Calculated properties

isolated W adatom on clean wurtzite ZnO(10-10) / r²SCAN+rVV10 (remark: a lower site may have been missed) / distance to the closest O atom at the transition state for the easiest surface hop: 1.88 angstrom / adatom z coordinate at the saddle point of the easiest hop, with the clean surface's topmost atom at z = 0: 1.36 angstrom / q_Bader at the saddle point of the easiest hop: 0.78 e / magnitude of the adatom's Hirshfeld magnetic moment (spin only) at the easiest hop's transition state: 3.28 Bohr magnetons
adsorbed Hf monomer on TiN(111) precovered with one monolayer of O in the positions of the next N atoms / r²SCAN+rVV10 (remark: an idealized termination) / distance to the closest O atom at the transition state for the easiest surface hop: 1.95 angstrom / adatom z coordinate at the saddle point of the easiest hop, with the clean surface's topmost atom at z = 0: 1.19 angstrom / q_Bader at the saddle point of the easiest hop: 2.03 e / magnitude of the adatom's Hirshfeld magnetic moment (spin only) at the easiest hop's transition state: 0.57 Bohr magnetons